First-principles data

tetragonal BiPd₆Te [No. 123]
functional: DFT-r2SCAN
reflectance (450 nm): 59 %
reflectance (550 nm): 62 %
reflectance (633 nm): 64 %
reflectance (650 nm): 64 %

orthorhombic Pt₂Rh [No. 63]
functional: DFT-r2SCAN
reflectance (450 nm): 72 %
reflectance (550 nm): 76 %
reflectance (633 nm): 77 %
reflectance (650 nm): 77 %